Simulation summary

Calculations on an Au_{Si}-Fᵢ pair in diamond cubic elemental silicon (charge +1, spin 1/2, about Cs symmetry, nucleus: Au with 6 Si at 2.44 to 2.91 Å and 1 F at 2.57 Å, part of the defect, 2.46 Å from the atom with the most spin) with r2SCAN on HSE06 geometries (remark: transition-metal guests' couplings missed their lab check) yield an A_iso(¹⁹⁷Au) of -81.2 MHz and a ¹⁹⁷Au anisotropic hyperfine coupling b (A_∥ = a + 2b) of 13.5 MHz.
With dielectric-dependent range-separated hybrid r2SCAN, we obtain for a vacancy of S beside a vacancy of S across the layer in free-standing monolayer 2H-MoS2 a preferred charge state when the Fermi level lies at the middle of the band gap of 0.00 e, an upper limit of the stable charge-state range of 1 e and a lowest thermodynamically stable charge state of -1 e.
Calculations on the elementary step Al(CH₃)Cl* → AlCl* + CH₃* on Al₃Sc(111) with mixed Al/Sc termination with rev-vdW-DF2 (remark: this method puts whole depositions too far uphill) yield a ΔE_rxn (species adsorbed separately) of 0.38 eV.
With ωB97M-V//ωB97X-D3(BJ), we obtain for the gas-phase fragmentation [Nb(NH₂)]⁺ → Nb⁺ + NH₂ (remark: not checked against measurements; an atom's spin-orbit lowering may be too small) a dissociation energy D_0 of 3.98 eV.
With PBEsol ΔSCF on r2SCAN geometries, we obtain for a Mg_{Si}-V_{O} pair in α-quartz silicon(IV) oxide (charge 0, atom: O with 1 Si at 1.55 Å and 1 Mg at 1.82 Å, 1.8 Å from the defect) (remark: such values missed their lab check; an unsure alignment) an O 1s XPS chemical shift relative to the defect-free host of -2.47 eV.
Calculations on gaseous CH3 (name: methyl radical) with ωB97M-V without VV10//ωB97X-D3(BJ) yield a net dipole moment of 0.00 D.
With r2SCAN on PBEsol geometries, we obtain for W-site Fe impurity at the screw dislocation (b = 1/2⟨111⟩) in wolfram (W) in Im-3m (Burgers vector 1/2⟨111⟩, line along ⟨111⟩, one defect per 8.2 Å of line) (remark: this method missed its lab check) a dislocation binding energy E_b (E_b > 0 means attraction) of 0.50 eV.
With ωB97X-D3(BJ), we obtain for the reactant complex of the gas-phase reaction Al(CH3CH(CH3)O)(CH3)2 + Si(OCH3)(OSiH3)3 → Al(CH3O)(CH3)2 + Si(OSiH3)3(OCH(CH3)2) (singlet; second reactant: a molecular model of a methoxy group; surface modeled: silica) a Si–O separation for the bond created by the reaction of 2.97 Å and a Si–O Mayer BO (bond made in the reaction) of 0.00.